Na2Bi4O7 (space group C2/c) by r²SCAN → D_calc 6.60 g/cm^3, energy relative to competing phases 0 meV atom⁻¹, E_coh per atom 3.80 eV atom⁻¹
CoIr2 (space group Immm) by r²SCAN → D_calc 18.64 g/cm^3, energy relative to competing phases 47 meV atom⁻¹, E_coh per atom 6.28 eV atom⁻¹, N(EF) 1.11 per eV per atom
PrMg4Ga2 (space group Cmmm) by r²SCAN → D_calc 4.01 g/cm^3, energy relative to competing phases 8 meV atom⁻¹, N(EF) 0.40 per eV per atom
HgGa4Sb4Te (space group R3m) by r²SCAN → D_calc 6.05 g/cm^3, energy relative to competing phases 8 meV atom⁻¹, E_coh per atom 2.65 eV atom⁻¹